DFT results

Calculations on CuAuMnGeSe4 in I-4 with r2SCAN meta-GGA yield an average volume per atom of 24 Å3/atom.

With SevenNet-0 (machine-learned potential), we obtain for CdNbIr2 in P4/mmm a frequency of the lowest Γ-point optical mode (negative values denote imaginary frequencies) of 69.13 cm-1.